Calculated properties

Al4CoRh5, (110)-cut slab, ~8 Å thick, outermost Al replaced by Cu
functional: PBEsol
computed energy gap: 0.0 eV

Au6Sn2Bi in C2/c, (001) surface, 3.5 Å film
functional: HSE06
computed energy gap: 0.0 eV

MnB4 (manganese tetraboride), (010)-cut slab, thickness: approx. 11 Å
functional: HISS
computed energy gap: 0.0 eV

Sb2SnTe4Se in P1
functional: HSE06+D3
computed energy gap: 1.2 eV

VNb3O10 in P1
functional: GW (G0W0@r2SCAN)
computed energy gap: 3.3 eV

C49 titanium disilicide in Cmcm
functional: OFR2
computed energy gap: 0.0 eV
expt.: band gap = 0 eV (C49, metallic, no gap)

Mg2Y3In in P-3m1
functional: SOGGA
computed energy gap: 0.0 eV

ThSi2-type YSi2 in I41/amd, (110) surface, 5.5 Å film
functional: HISS
computed energy gap: 0.0 eV
expt.: bulk YSi2 (phase not stated): band gap = 0 eV (metallic, no gap)